Computed values

formula  case  functional  remark  smallest-magnitude principal component of A(²⁷Al) [MHz]  principal ²⁷Al hyperfine coupling of second-largest magnitude [MHz]  largest-magnitude principal component of A(²⁷Al) [MHz]
wurtzite AlN  Be_Al-V_Al pair, charge -1, spin 3/2, about Cs symmetry, nucleus: Al with 4 N at 1.87 to 1.91 Å, 1.87 Å from the atom with the most spin, mean of 2 alike  HSE06  a state with opposed spins is lower; the ground state is unsure; the isotropic part lacks core polarization  -9.71  -10.4  -10.8